Simulation summary

crystal; case; method; remark; result
Si(100)(2×1)-F, one F atop each dimer atom; "etch step (*Si)SiF3 + Br(g) → *Si• + SiBrF3(g) (Br• breaking the last Si-Si back bond; once the site has reacted with 2 F2), 1.18 nm² slab cell"; transition-state theory on r2SCAN+rVV10; "this method missed its lab check on barriers; a barrierless path may exist; semilocal DFT tends to lower or remove radicals' barriers"; "log10 of the rate constant of crossing the barrier in s⁻¹ (from the adsorbed state, 25 °C) 7.2; log10 of the rate constant of crossing the barrier in s⁻¹ (from the adsorbed state, 250 °C) 9.3"
hydroxylated α-cristobalite SiO2(101) (single silanols, 4.9 OH/nm²); "reaction In-O-H* + Sn(NMe2)4 → In-O-Sn(NMe2)3* + HNMe2 (next cycle's ligand exchange; following O-H* + InMe3 → O-InMe2* + CH4 and then O-InMe2* + H2O → O-InMe(OH)* + CH4 and then O-InMe(OH)* + H2O → O-In(OH)2* + CH4; the grafted In is bonded to one O and one OH of the surface), A_cell = 1.63 nm²"; transition-state theory on HSE06-D3(BJ)//r2SCAN+rVV10; "r2SCAN+rVV10 missed its lab check on barriers; a barrierless path may exist; a higher saddle may lie on the way; a lower path may exist; the starting surface has a lower form"; "log10 of the rate constant of crossing the barrier in s⁻¹ (from the adsorbed state, 100 °C) 7.0; log10 of the rate constant of crossing the barrier in s⁻¹ (from the adsorbed state, 200 °C) 8.3; log10 of the rate constant of crossing the barrier in s⁻¹ (from the adsorbed state, 300 °C) 9.2; log10 of the rate constant of crossing the barrier in s⁻¹ (from the adsorbed state, 400 °C) 9.8"
adsorbate-free m-WO3(001); "etch step *OH + *OH → *O + H2O(g) (H2O forming from OH and a neighbouring OH; once the site has reacted with 2 HBr), 1.08 nm² slab cell"; transition-state theory on rev-vdW-DF2//r2SCAN+rVV10; "not checked against measurements; the initial surface may have a lower form"; "log10 of the rate constant of crossing the barrier in s⁻¹ (25 °C) -0.7; log10 of the rate constant of crossing the barrier in s⁻¹ (250 °C) 5.3; log10 of the rate constant of crossing the barrier in s⁻¹ (600 °C) 8.5"
otherwise clean Ge(001)-(2×1) surface; reaction F* + H* → HF(g) (recombinative desorption) at neighbouring atoms of two dimers in one row (Ge-F and Sn-H), in-plane supercell area 2.56 nm²; transition-state theory on r2SCAN+rVV10; this method missed its lab check on barriers; "log10 of the rate constant of crossing the barrier in s⁻¹ (300 °C) 1.3; log10 of the rate constant of crossing the barrier in s⁻¹ (400 °C) 3.1; log10 of the rate constant of crossing the barrier in s⁻¹ (500 °C) 4.3"
otherwise clean Ge(001) 2×1 surface with one substitutional P atom dimerised with the first atom; reaction Cl* + H* → HCl(g) (recombinative desorption) at neighbouring atoms of two dimers in one row (Ge-Cl and Ge-H), in-plane supercell area 2.56 nm²; transition-state theory on r2SCAN+rVV10; "this method missed its lab check on barriers; the products lie above the transition state"; "log10 of the rate constant of crossing the barrier in s⁻¹ (300 °C) -3.5; log10 of the rate constant of crossing the barrier in s⁻¹ (400 °C) -0.9; log10 of the rate constant of crossing the barrier in s⁻¹ (500 °C) 1.0"
β-Si3N4(0001) with NH2 at 6.0 × 10¹⁴ cm⁻² and NH at 6.0 × 10¹⁴ cm⁻²; "reaction Si-N-H* + AlCl3 → Si-N-AlCl2* + HCl (next cycle's ligand exchange; following N-H* + SiCl4 → N-SiCl3* + HCl and then N-SiCl3* + NH3 → N-SiCl2(NH2)* + HCl and then N-SiCl2(NH2)* + NH3 → N-SiCl(NH2)2* + HCl and then N-SiCl(NH2)2* + NH3 → N-Si(NH2)3* + HCl; the grafted Si is bonded to one NH of the surface), A_cell = 1.50 nm²"; transition-state theory on HSE06-D3(BJ)//r2SCAN+rVV10; "r2SCAN+rVV10 missed its lab check on barriers; the products lie above the transition state"; "log10 of the rate constant of crossing the barrier in s⁻¹ (from the adsorbed state, 100 °C) 2.4; log10 of the rate constant of crossing the barrier in s⁻¹ (from the adsorbed state, 200 °C) 4.4; log10 of the rate constant of crossing the barrier in s⁻¹ (from the adsorbed state, 300 °C) 5.8; log10 of the rate constant of crossing the barrier in s⁻¹ (from the adsorbed state, 400 °C) 6.7"
clean InP(110) surface; "reaction AsH3(g) → AsH2* + H* (dissociative adsorption; AsH2 goes to the In atom and H to the P atom) at two top atoms that face each other across a trough (bare In and bare P), A_cell = 1.47 nm²"; transition-state theory on r2SCAN+rVV10; this method missed its lab check on barriers; "log10 of the rate constant of crossing the barrier in s⁻¹ (from the adsorbed state, 400 °C) 10.6; log10 of the rate constant of crossing the barrier in s⁻¹ (from the adsorbed state, 550 °C) 10.9; log10 of the rate constant of crossing the barrier in s⁻¹ (from the adsorbed state, 700 °C) 11.1"
Ge(100)-(2×1) with one SH and one H per dimer, all SH on the same side of the dimer row; reaction S-H* + AlMe3 → S-AlMe2* + CH4 (first ligand exchange), in-plane supercell area 1.28 nm²; transition-state theory on HSE06-D3(BJ)//r2SCAN+rVV10; r2SCAN+rVV10 missed its lab check on barriers; "log10 of the rate constant of crossing the barrier in s⁻¹ (from the adsorbed state, 300 °C) 8.0; log10 of the rate constant of crossing the barrier in s⁻¹ (from the adsorbed state, 400 °C) 8.7"
H-saturated 4H-SiC(0001) surface, one H per top Si; reaction Si-H* + AlMe3 → Si-AlMe2* + CH4 (ligand exchange on a hydrogen-ended surface), A_cell = 0.98 nm²; transition-state theory on rev-vdW-DF2//r2SCAN+rVV10; "not checked against measurements; on the hexagonally stacked one of this polytype's two terraces"; "log10 of the rate constant of crossing the barrier in s⁻¹ (from the adsorbed state, 300 °C) -1.6; log10 of the rate constant of crossing the barrier in s⁻¹ (from the adsorbed state, 400 °C) 0.3"
hydroxylated m-ZrO2(-111) (2.3 terminal OH, 2.3 bridging OH and 2.3 H2O per nm²); reaction O-H* + Ti(NMe2)4 → O-Ti(NMe2)3* + HNMe2 (first ligand exchange), in-plane supercell area 1.33 nm²; transition-state theory on rev-vdW-DF2//r2SCAN+rVV10; "r2SCAN+rVV10 missed its lab check on barriers; a barrierless path may exist; a lower path may exist"; "log10 of the rate constant of crossing the barrier in s⁻¹ (from the adsorbed state, 100 °C) 11.7; log10 of the rate constant of crossing the barrier in s⁻¹ (from the adsorbed state, 200 °C) 11.9; log10 of the rate constant of crossing the barrier in s⁻¹ (from the adsorbed state, 300 °C) 12.0; log10 of the rate constant of crossing the barrier in s⁻¹ (from the adsorbed state, 400 °C) 12.1"
InN(000-1) surface with hydrogen adatoms; reaction SiH2(g) + H* → SiH3* (insertion in a surface bond) at a surface N atom, 0.75 ML H coverage, 1.30 nm² surface cell; transition-state theory on r2SCAN+rVV10; "not checked against measurements; a higher saddle may lie on the way; a lower path may exist"; "log10 of the rate constant of crossing the barrier in s⁻¹ (from the adsorbed state, 400 °C) -12.1; log10 of the rate constant of crossing the barrier in s⁻¹ (from the adsorbed state, 550 °C) -7.4; log10 of the rate constant of crossing the barrier in s⁻¹ (from the adsorbed state, 700 °C) -4.1"
fluorinated bixbyite In2O3(111), with 3.4 F per nm²; ligand transfer F* + Zn(CH3)2 → CH3* + ZnF(CH3), which hands CH3 to a top In atom (originally bonded to 3 O and 3 F), 1.78 nm² cell; transition-state theory on r2SCAN+rVV10; "this method missed its lab check on barriers; a higher saddle may lie on the way; the barrier may be largely the molecule's release from another site; the products lie above the transition state; the reagent may bind far more strongly at the surface's O"; "log10 of the rate constant of crossing the barrier in s⁻¹ (from the adsorbed state, 150 °C) -0.8; log10 of the rate constant of crossing the barrier in s⁻¹ (from the adsorbed state, 250 °C) 1.8; log10 of the rate constant of crossing the barrier in s⁻¹ (from the adsorbed state, 350 °C) 3.5"
otherwise bare Si0.5Ge0.5(001)-2×1 surface, biaxially strained by −2.0% to match the in-plane lattice of Si; "reaction SiHCl* → SiCl* + H* (decomposition of an adsorbed fragment; the group's H moves to a surface Ge atom that is bonded to its site) bridging neighbouring atoms of two dimers in one row (Si and Si), in-plane supercell area 2.36 nm²"; transition-state theory on rev-vdW-DF2//r2SCAN+rVV10; "r2SCAN+rVV10 missed its lab check on barriers; one random arrangement of the alloy; the reference surface relaxed to a lower form"; "log10 of the rate constant of crossing the barrier in s⁻¹ (400 °C) 6.6; log10 of the rate constant of crossing the barrier in s⁻¹ (600 °C) 8.2; log10 of the rate constant of crossing the barrier in s⁻¹ (800 °C) 9.1; log10 of the rate constant of crossing the barrier in s⁻¹ (1000 °C) 9.8"
hydroxylated α-Al2O3(0001) (15.3 bridging OH nm⁻²); reaction O-H* + Ge(OEt)4 → O-Ge(OEt)3* + EtOH (first ligand exchange), A_cell = 1.37 nm²; transition-state theory on r2SCAN+rVV10; "this method missed its lab check on barriers; the products lie above the transition state"; "log10 of the rate constant of crossing the barrier in s⁻¹ (from the adsorbed state, 100 °C) 9.3; log10 of the rate constant of crossing the barrier in s⁻¹ (from the adsorbed state, 200 °C) 10.0; log10 of the rate constant of crossing the barrier in s⁻¹ (from the adsorbed state, 300 °C) 10.5; log10 of the rate constant of crossing the barrier in s⁻¹ (from the adsorbed state, 400 °C) 10.8"
hydroxylated anatase TiO2(001), with 4.7 terminal OH per nm²; reaction OH* + tBuOH → OtBu* + H2O (surface group's replacement), 1.28 nm² cell; transition-state theory on r2SCAN+rVV10; "not checked against measurements; the products lie above the transition state"; "log10 of the rate constant of crossing the barrier in s⁻¹ (from the adsorbed state, 100 °C) 9.8; log10 of the rate constant of crossing the barrier in s⁻¹ (from the adsorbed state, 200 °C) 10.5; log10 of the rate constant of crossing the barrier in s⁻¹ (from the adsorbed state, 300 °C) 11.0; log10 of the rate constant of crossing the barrier in s⁻¹ (from the adsorbed state, 400 °C) 11.3"
SrF2(111) surface; ligand transfer F* + AlCl(CH3)2 → CH3* + AlFCl(CH3), which hands CH3 to a top Sr atom (originally bonded to 7 F), 1.29 nm² slab cell; transition-state theory on ωB97M-V//r2SCAN+rVV10; "r2SCAN+rVV10 missed its lab check on barriers; a higher saddle may lie on the way; the products lie above the transition state"; "log10 of the rate constant of crossing the barrier in s⁻¹ (from the adsorbed state, 150 °C) -16.4; log10 of the rate constant of crossing the barrier in s⁻¹ (from the adsorbed state, 250 °C) -10.9; log10 of the rate constant of crossing the barrier in s⁻¹ (from the adsorbed state, 350 °C) -7.1"
bare wurtzite ZnO(10-10); reaction NH3 → NH2* + H* (dissociative adsorption), 1.34 nm² cell; transition-state theory on r2SCAN+rVV10; this method missed its lab check on barriers; "log10 of the rate constant of crossing the barrier in s⁻¹ (from the adsorbed state, 100 °C) 2.5; log10 of the rate constant of crossing the barrier in s⁻¹ (from the adsorbed state, 200 °C) 4.7; log10 of the rate constant of crossing the barrier in s⁻¹ (from the adsorbed state, 300 °C) 6.2; log10 of the rate constant of crossing the barrier in s⁻¹ (from the adsorbed state, 400 °C) 7.2"
Ta(110) with 0.8 Cl per nm² on its terrace; etch step *TaO + *Cl → TaOCl(g) (the Ta is an adatom, and takes Cl from the terrace), 1.23 nm² cell; transition-state theory on rev-vdW-DF2//r2SCAN+rVV10; "not checked against measurements; the products lie above the transition state"; "log10 of the rate constant of crossing the barrier in s⁻¹ (from the start of the path, 25 °C) 6.8; log10 of the rate constant of crossing the barrier in s⁻¹ (from the start of the path, 250 °C) 9.3; log10 of the rate constant of crossing the barrier in s⁻¹ (from the start of the path, 600 °C) 10.7"
otherwise clean AlN(10-10) surface; "reaction H2O(g) + H* → OH* + H2(g) (exchange with a surface group; the molecule's H atom bonds to the surface group's H atom, and the rest of the molecule stays on the surface) at a surface Al atom, in-plane supercell area 1.23 nm²"; transition-state theory on HSE06-D3(BJ)//r2SCAN+rVV10; not checked against measurements; "log10 of the rate constant of crossing the barrier in s⁻¹ (from the adsorbed state, 1100 °C) 11.3; log10 of the rate constant of crossing the barrier in s⁻¹ (from the adsorbed state, 1350 °C) 11.6; log10 of the rate constant of crossing the barrier in s⁻¹ (from the adsorbed state, 1600 °C) 11.9"
hydroxylated m-HfO2(001) with 7.6 bridging OH per nm²; "reaction O-H* + O-AlMe2* → (O)2AlMe* + CH4 (later ligand exchange; following O-H* + AlMe3 → O-AlMe2* + CH4; the grafted Al is bonded to two O and one OH of the surface), A_cell = 1.06 nm²"; transition-state theory on HSE06-D3(BJ)//r2SCAN+rVV10; r2SCAN+rVV10 missed its lab check on barriers; "log10 of the rate constant of crossing the barrier in s⁻¹ (100 °C) 4.5; log10 of the rate constant of crossing the barrier in s⁻¹ (200 °C) 6.2; log10 of the rate constant of crossing the barrier in s⁻¹ (300 °C) 7.4; log10 of the rate constant of crossing the barrier in s⁻¹ (400 °C) 8.1"
Ru(0001) with 4.0 I per nm² on its terrace; etch step *RuI + *I → RuI2(g) (the Ru is an adatom, and takes I from the terrace), 1.01 nm² cell; transition-state theory on rev-vdW-DF2//r2SCAN+rVV10; "not checked against measurements; its electronic state is in doubt; the products lie above the transition state"; "log10 of the rate constant of crossing the barrier in s⁻¹ (25 °C) 8.3; log10 of the rate constant of crossing the barrier in s⁻¹ (250 °C) 10.1; log10 of the rate constant of crossing the barrier in s⁻¹ (600 °C) 11.0"
H-capped In0.5Ga0.5P(001)-2×2; "reaction Ga(C2H5)3(g) + H* → Ga(C2H5)2* + C2H6(g) (exchange with a surface group; the molecule's C atom bonds to the surface group's H atom, and the rest of the molecule stays on the surface) at a surface P atom, one H per dimer, 1.28 nm² cell"; transition-state theory on rev-vdW-DF2//r2SCAN+rVV10; "not checked against measurements; one random arrangement of the alloy"; "log10 of the rate constant of crossing the barrier in s⁻¹ (from the adsorbed state, 400 °C) 6.4; log10 of the rate constant of crossing the barrier in s⁻¹ (from the adsorbed state, 550 °C) 7.6; log10 of the rate constant of crossing the barrier in s⁻¹ (from the adsorbed state, 700 °C) 8.4"
non-crystalline InGaZnO4 with 6.9 surface OH per nm²; "reaction O-WCl4* + H2O → O-WCl3(OH)* + HCl (co-reactant's ligand exchange; following O-H* + WCl5 → O-WCl4* + HCl; the grafted W is bonded to one O and one OH of the surface), in-plane supercell area 1.16 nm²"; transition-state theory on r2SCAN+rVV10; "this method missed its lab check on barriers; a higher saddle may lie on the way; a lower path may exist; one patch of a glass that a learned potential made; the barrier may be largely the molecule's release from another site; the products lie above the transition state; the reference surface relaxed to a lower form; the starting fragment isn't quite the equation's"; log10 of the rate constant of crossing the barrier in s⁻¹ (from the adsorbed state, 400 °C) 3.3
clean GaN(10-10) surface; "reaction NH3(g) → NH2* + H* (dissociative adsorption; NH2 goes to the In atom and H to the N atom) at two bonded surface atoms (bare In and bare N), in-plane supercell area 1.32 nm²"; transition-state theory on rev-vdW-DF2//r2SCAN+rVV10; r2SCAN+rVV10 missed its lab check on barriers; "log10 of the rate constant of crossing the barrier in s⁻¹ (from the adsorbed state, 700 °C) 9.4; log10 of the rate constant of crossing the barrier in s⁻¹ (from the adsorbed state, 900 °C) 10.1; log10 of the rate constant of crossing the barrier in s⁻¹ (from the adsorbed state, 1100 °C) 10.6"